We ran HSE06 hybrid DFT on the ZnCdMg2O4(11-20) surface (space group R3m, rhombohedral) (7.8-Å-thick slab) and found that its calculated min. direct gap is 2.649 eV.
We ran DFT (PBE) on the ZnHgCdTe3(010) surface (space group Cm, monoclinic) (4.6-Å-thick slab) and found that its calculated min. direct gap is 1.712 eV.
When a two-dimensional crystal of PtZrS2Se2 (space group Pm, monoclinic) (1 ML) is calculated with PBE0@PBE, the calculated min. direct gap is 2.279 eV.
When the ordered CsBr0.5Cl0.5(11-20) surface (space group R-3m, rhombohedral) (7.5-Å-thick slab) is calculated with HSE06@PBE, the calculated min. direct gap is 4.862 eV.